Simulation summary

PBEsol run on Mg-Y-Sc compound Mg2Y3Sc (P4/mmm), (101)-oriented surface, 3.5 Å thick layer finished: surface energy per unit area = 1.22 J/m²
r2SCAN+D3(BJ)-ATM run on Pd-Al compound PdAl2 (Fm-3m), Zr substituting for Al (Zr(Al)), 1 in every 16 substituted finished: density of states N(E) averaged over approximately EF ± 0.4 eV = 0.411 states/eV per atom
r2SCAN run on Cl4HfI2Tl2 (C2/m) finished: bulk modulus B0 = 14 GPa
optPBE-vdW run on B2F8Mg (C2/m), neutral B vacancy (V(B)), 33-atom supercell, referenced to the pure elements (remark: doubtful: it includes the strain energy of another functional's geometry) finished: defect formation enthalpy ΔHf = 13.26 eV